| Crystal | Space group | Method | Energy of formation [eV per atom] |
|---|---|---|---|
| NiPt3GeSi3 | Pm | PET-OMat-S (machine-learned potential) | -0.6 |